Computed values

According to r2SCAN+rVV10, the reaction Cl* + aniline → NHPh* + HCl on α-cristobalite SiO2(101) with 4.9 Cl per nm² (1.63 nm² cell) has a d_TS(H–Cl) of the bond formed in the reaction of 1.96 Å, a d_TS(N–Si) of the bond formed in the reaction of 1.85 Å, a d_TS(Cl–Si) of the bond cleaved in the reaction of 2.72 Å, a d_TS(H–N) of the bond cleaved in the reaction of 1.05 Å, a lower bound on the saddle-point imaginary frequency of 129 cm⁻¹ and a zero-point correction to the TS energy referenced to the separated reactants of 0.05 eV.

According to r2SCAN+rVV10, the reaction O-H* + HfCl4 → O-HfCl3* + HCl (first ligand exchange) on hydroxylated bixbyite Y2O3(111) with 3.1 bridging OH/nm² (periodic surface cell, 1.94 nm²) (remark: the saddle may be that of another motion) has a d(H–Cl) at the TS (bond formed) of 1.29 Å, a d(Hf–O) at the TS (bond formed) of 1.92 Å, a TS bond length of the O–H bond that is cleaved of 2.61 Å, a TS bond length of the Hf–Cl bond that is cleaved of 2.90 Å and a minimum possible magnitude of the imaginary frequency at the saddle point of 189 cm⁻¹.

According to r2SCAN+rVV10, the reaction O-H* + HfCl4 → O-HfCl3* + HCl on disordered RuO2 adlayer on Ru(0001) with surface OH coverage of 3.8 per nm² (model of native RuOx on Ru) (simulation cell cross-section 1.57 nm²) (remark: a structure isn't fully relaxed; one patch of a glass that a learned potential made) has a d_TS(H–Cl) of the bond formed in the reaction of 1.33 Å, a d_TS(Hf–O) of the bond formed in the reaction of 1.96 Å, a d_TS(O–H) of the bond cleaved in the reaction of 1.75 Å and a lower bound on the saddle-point imaginary frequency of 176 cm⁻¹.

At the r2SCAN+rVV10 level, the reaction O-H* + HfCl4 → O-HfCl3* + HCl on non-crystalline TiO2 with 4.1 surface OH groups per square nanometer (simulation cell cross-section 1.46 nm²) (remark: one patch of a glass that a learned potential made) shows a d_TS(H–Cl) of the bond formed in the reaction of 1.43 Å, a d_TS(Hf–O) of the bond formed in the reaction of 2.10 Å, a d_TS(O–H) of the bond cleaved in the reaction of 1.42 Å, a d_TS(Hf–Cl) of the bond cleaved in the reaction of 3.12 Å, a lower bound on the saddle-point imaginary frequency of 336 cm⁻¹ and a zero-point correction to the TS energy referenced to the separated reactants of -0.08 eV.